Crystal; Symmetry; Functional; Resistivity at 300 K [μΩ cm]; measured
ScGe2; I41/amd; r²SCAN; 24.0; -
hexagonal Ca6RhAg2; #189; r²SCAN; 25.0; -
Mn3Pd5; Cmmm; PBEsol; 9.0; -
hexagonal LiCaPb; #187; r²SCAN; 53.0; -
tetragonal dihafnium silicide; #140; r²SCAN; 23.0; -
cubic BaPtSn; #198; PBEsol + SOC; 48.0; -
tetragonal Y2Au3GaAl4; #115; r²SCAN; 18.0; -
hexagonal dihafnium selenide; #194; PBEsol + SOC; 57.0; -
hafnium tin carbide MAX phase; -; PBEsol + SOC; 16.0; -
Y3Rh2PdSn3; P-62m; r²SCAN; 31.0; -
Fe2MnGa; P4/mmm; PBEsol; 21.0; -
tetragonal MgPtZn2; #139; PBEsol + SOC; 7.8; -
Sc6Te2S; C2/m; PBEsol + SOC; 71.0; -
orthorhombic Ca4PtGa3; #25; r²SCAN; 45.0; -
Hf6RhSb2; P-62m; PBEsol + SOC; 45.0; -
C40 TaSi2; P6422; PBEsol + SOC; 33.0; resistivity = 46 μΩ cm